DFT results

RPBE//r2SCAN+rVV10 run on clean InP(110) slab, reaction Sb(CH3)3(g) → Sb(CH3)2* + CH3* (dissociative adsorption; Sb(CH3)2 goes to the P atom and CH3 to the In atom) at two top atoms that face each other across a trough (bare In and bare P), 1.47 nm² surface cell (remark: not checked against measurements) finished: pre-reaction adsorption energy (negative = energetically favorable) = -0.22 eV, ΔE_rxn (separated reactants → product) = 0.31 eV
rev-vdW-DF2//r2SCAN+rVV10 run on amorphous SiO2 slab terminated with OH at an areal density of 4.1 nm⁻², etch step (*O)2SiF2 + ClF3(g) → (*O)SiF3 + *OClF2 (ClF3 breaking the Si-O back bond; once the site has reacted with 1 HF), Si site, starting coordination 2 F (1.57, 1.58 Å) + 2 O (1.60, 1.61 Å), rupture of the 1.61 Å bond, lateral cell area 1.45 nm² (remark: not checked against measurements; one patch of a glass that a learned potential made; one site of one small amorphous model; the surface is metastable, as it has a lower form) finished: energy of adsorption before reaction (negative = favourable) = -0.69 eV, reaction energy ΔE_r (product relative to isolated reactants) = -0.70 eV, reaction energy from separated reactants to product at the most favorable site found = -1.01 eV
HSE06-D3(BJ)//r2SCAN+rVV10 run on Cl-covered Ge(110), reaction GeCl2(g) + Cl* → GeCl3* (insertion in a surface bond) at a surface Ge atom, 1.36 nm² cell (remark: not checked against measurements; includes the strain of a crowded layer) finished: ΔE_ads before reaction (negative if bound) = -0.49 eV, ΔE_rxn from the separated reactants to the product = 0.50 eV
HSE06-D3(BJ)//r2SCAN+rVV10 run on bare (-111) surface of monoclinic HfO2, reaction ZnEt2 → ZnEt* + Et* (dissociative adsorption), 1.31 nm² surface cell (remark: not checked against measurements) finished: pre-reaction adsorption energy (negative = energetically favorable) = -1.67 eV, ΔE_rxn (separated reactants → product) = -1.15 eV, reaction energy from the separated reactants to the product, at the best site found = -1.34 eV
ωB97M-V//r2SCAN+rVV10 run on clean GaSb(110), reaction H2S(g) → SH* + H* (dissociative adsorption; SH goes to the Ga atom and H to the Sb atom) at two bonded surface atoms (bare Ga and bare Sb), 1.58 nm² cell (remark: not checked against measurements) finished: ΔE_ads before reaction (negative if bound) = -0.72 eV, ΔE_rxn from the separated reactants to the product = -0.79 eV
HSE06-D3(BJ)//r2SCAN+rVV10 run on a-Al2O3 with an areal fluorine density of 7.2×10¹⁴ cm⁻², ligand transfer F* + NbCl5 → Cl* + NbFCl4, which hands Cl to a top Al atom (originally bonded to 2 O and 2 F), surface unit cell of 1.11 nm² (remark: not checked against measurements; one patch of a glass that a learned potential made; the surface is metastable, as it has a lower form) finished: adsorption energy of the reactant in the initial state, negative when bound = -1.54 eV, energy of reaction between the separated reactants and the separated products = -0.01 eV, energy of reaction from the isolated reactants to the adsorbed products, without desorption = -1.01 eV, energy of the desorbed gaseous product relative to its adsorbed state = 1.00 eV
rev-vdW-DF2//r2SCAN+rVV10 run on GaAs(110), with one OH on each top Ga and one H on each top As, reaction O-H* + WF6 → O-WF5* + HF (first ligand exchange), 1.35 nm² cell (remark: not checked against measurements) finished: ΔE_ads before reaction (negative if bound) = -0.86 eV, E(separated products) − E(separated reactants) = -0.69 eV, energy of reaction from isolated reactants to adsorbed products, before any product desorbs = -1.38 eV, energy needed to release the adsorbed product into the gas phase = 0.69 eV
HSE06-D3(BJ)//r2SCAN+rVV10 run on clean 2×1-reconstructed Si(001), reaction GeH3C4H9(g) → GeH2C4H9* + H* (dissociative adsorption) at neighbouring atoms of two dimers in one row (bare Si and bare Si), 2.36 nm² surface cell (remark: not checked against measurements) finished: pre-reaction adsorption energy (negative = energetically favorable) = -0.98 eV
HSE06-D3(BJ)//r2SCAN+rVV10 run on NH2/NH-terminated β-Si3N4(0001) (6.0 and 6.0 nm⁻², respectively), reaction Ta-N-H* + TaCl5 → Ta-N-TaCl4* + HCl (next cycle's ligand exchange; following N-H* + TaCl5 → N-TaCl4* + HCl and then N-TaCl4* + NH3 → N-TaCl3(NH2)* + HCl and then N-TaCl3(NH2)* + NH3 → N-TaCl2(NH2)2* + HCl and then N-TaCl2(NH2)2* + NH3 → N-TaCl(NH2)3* + HCl and then N-TaCl(NH2)3* + NH3 → N-Ta(NH2)4* + HCl; the grafted Ta is bonded to one NH of the surface), 1.50 nm² surface cell (remark: not checked against measurements) finished: pre-reaction adsorption energy (negative = energetically favorable) = -2.20 eV, net energy change from isolated reactants to isolated products = -1.17 eV, reaction energy ΔE at the best site sampled, with reactants and products at infinite separation = -1.30 eV, E(adsorbed products before desorption) − E(separated reactants) = -1.63 eV, energy change on desorption of the product molecule (adsorbed → gas) = 0.46 eV
rev-vdW-DF2//r2SCAN+rVV10 run on clean Si(001)-(2×1) whose top two atomic layers are Ge, reaction SiH3CH3(g) → SiH2CH3* + H* (dissociative adsorption) at the two atoms of one dimer (bare Ge and bare Ge), surface cell area 2.36 nm² (remark: not checked against measurements) finished: ΔE_ads before reaction (negative if bound) = -0.39 eV, ΔE_rxn from the separated reactants to the product = -1.22 eV
rev-vdW-DF2//r2SCAN+rVV10 run on clean InN(000-1)-(2×2) with In adatoms, reaction N2H4(g) → N2H3* + H* (dissociative adsorption; N2H3 goes to the In adatom and H to the N rest atom) at an adatom and the nearest rest atom (bare In and bare N), surface cell area 1.30 nm² (remark: not checked against measurements) finished: ΔE_ads before reaction (negative if bound) = -1.30 eV, ΔE_rxn from the separated reactants to the product = -2.25 eV
HSE06-D3(BJ)//r2SCAN+rVV10 run on otherwise H-saturated 3C-SiC(001)-2×1 slab, reaction C2H4(g) → C2H4* (addition to dangling bonds; one C atom bonds to the bare site) at a bare Si atom, neighbouring Si atom carrying H, lateral cell area 1.52 nm² (remark: not checked against measurements) finished: ΔE_ads before reaction (negative if bound) = -0.26 eV, ΔE_rxn from the separated reactants to the product = -1.00 eV
RPBE//r2SCAN+rVV10 run on (0001) surface of LaF3, ligand transfer F* + GaCl3 → Cl* + GaFCl2, which hands Cl to a top La atom (originally bonded to 9 F), surface unit cell of 1.33 nm² (remark: not checked against measurements) finished: adsorption energy of the reactant in the initial state, negative when bound = -0.47 eV, energy of reaction between the separated reactants and the separated products = 0.39 eV, energy of reaction from the isolated reactants to the adsorbed products, without desorption = 0.60 eV, energy of the desorbed gaseous product relative to its adsorbed state = -0.21 eV
RPBE//r2SCAN+rVV10 run on GaF3 in the amorphous phase, ligand transfer F* + SiCl4 → Cl* + SiFCl3, which hands Cl to a top Ga atom (originally bonded to 5 F), surface unit cell of 1.39 nm² (remark: not checked against measurements; one site of one small amorphous model) finished: adsorption energy of the reactant in the initial state, negative when bound = 0.30 eV, energy of reaction between the separated reactants and the separated products = -0.79 eV, energy of reaction from the isolated reactants to the adsorbed products, without desorption = -0.60 eV, energy of the desorbed gaseous product relative to its adsorbed state = -0.19 eV
HSE06-D3(BJ)//r2SCAN+rVV10 run on H-terminated AlN(0001)-(2×2) with N adatoms, reaction Ga(C2H5)3(g) + H* → Ga(C2H5)2* + C2H6(g) (exchange with a surface group; the molecule's C atom bonds to the surface group's H atom, and the rest of the molecule stays on the surface) at a surface N adatom, surface cell area 1.00 nm² (remark: not checked against measurements) finished: ΔE_ads before reaction (negative if bound) = -1.40 eV, E(separated products) − E(separated reactants) = -1.39 eV, energy of reaction from isolated reactants to adsorbed products, before any product desorbs = -1.82 eV, energy needed to release the adsorbed product into the gas phase = 0.43 eV
HSE06-D3(BJ)//r2SCAN+rVV10 run on GaP(110) at zero adsorbate coverage, etch step COF2(g) → COF (on 1 P) + F (on 1 Ga) (COF2 breaking its C-F bond), surface unit cell of 1.25 nm² (remark: not checked against measurements; the adsorbed state is a chemically bound adduct; the path starts from an adduct) finished: adsorption energy of the reactant in the initial state, negative when bound = -0.60 eV